## Mo3VS6Se2 [P3m1], neutral V-on-S antisite (site 6 of 6), 36-atom cell
r2SCAN+D3(BJ) results
DOS within ~0.4 eV of E_F: 0.330 states/eV per atom
near-E_F spin polarization: -5.68 %
net μ_spin per cell: 7.174 Bohr magnetons
maximum local spin moment: 2.774 Bohr magnetons

## tetragonal NiRh4 [I4/mmm]
DFT (PBEsol) results
DOS within ~0.4 eV of E_F: 1.517 states/eV per atom

## rhombohedral LaB2C [R-3m]
DFT (PBEsol) results
DOS within ~0.4 eV of E_F: 0.303 states/eV per atom

## trigonal Ti4ZrHfN6 [P3m1], V_Zr[0], 48-atom cell
r2SCAN+SOC results
DOS within ~0.4 eV of E_F: 0.374 states/eV per atom

## monoclinic Ga2Cu4LaCa2 [C2/m], V_Ca[0], 27-atom cell
DFT (r2SCAN) results
DOS within ~0.4 eV of E_F: 0.537 states/eV per atom

## cubic AlWTi2 [Fm-3m], Hf_Ti, 1 in 16
TM results
DOS within ~0.4 eV of E_F: 0.663 states/eV per atom

## Zr2PdNiGe4 [Pm], Si substituting for Ge (next to 3 Ge, 2 Ni, 2 Pd and 2 Zr), 1 in 16
HSEsol results
DOS within ~0.4 eV of E_F: 0.255 states/eV per atom

## Sc2NbSi2 [P4/mbm]
r2SCAN+SOC results
DOS within ~0.4 eV of E_F: 0.756 states/eV per atom

## Y6GaSb2 [P31m]
TM results
DOS within ~0.4 eV of E_F: 1.336 states/eV per atom

## Fe8Co5Ni3 [P4mm], Ru substituting for Fe (site 8 of 8), 12.5% Ru
DFT (r2SCAN) results
DOS within ~0.4 eV of E_F: 0.755 states/eV per atom
near-E_F spin polarization: -59.60 %
net μ_spin per cell: 34.54 Bohr magnetons
maximum local spin moment: 3.181 Bohr magnetons

## triclinic Fe4Mn [P-1]
BEEF-vdW results
DOS within ~0.4 eV of E_F: 1.035 states/eV per atom
near-E_F spin polarization: 39.71 %
maximum local spin moment: 2.196 Bohr magnetons

## cubic Ni6BSn2 [Fm-3m]
hybrid DFT (HSE06) results
DOS within ~0.4 eV of E_F: 0.402 states/eV per atom

## HfTa4Nb2C7 [P-1], neutral Hf-on-Nb antisite, 28-atom cell
r2SCAN+SOC results
DOS within ~0.4 eV of E_F: 0.278 states/eV per atom

## orthorhombic W3TaS4Se4 [Pmm2]
revTPSS results
DOS within ~0.4 eV of E_F: 0.283 states/eV per atom

## tetragonal MnMoV6 [P4/mmm]
DFT (r2SCAN) results
DOS within ~0.4 eV of E_F: 1.200 states/eV per atom

## tetragonal Pt9Fe2Sc [P4/mmm]
DFT-LDA results
remark: not the ground state
DOS within ~0.4 eV of E_F: 1.005 states/eV per atom
near-E_F spin polarization: -26.10 %
maximum local spin moment: 3.053 Bohr magnetons